DFT results

At the r²SCAN+rVV10 level, HNMe2 adsorbed on chlorinated α-Al2O3(0001), with 5.1 terminal Cl and 5.1 bridging OH per nm² (coverage 0.73 per nm², reacted: C2H8N (with H from the surface, unbound)) (remark: not checked against measurements; other products may be lower) shows an adsorption energy with surface reaction, referenced to the gas-phase molecule (exothermic negative) of -2.11 eV.